{"compound": "InBN₂", "space_group": "Pmn2₁", "method": "DFT-PBEsol", "ΔE_f [eV/atom]": -0.16}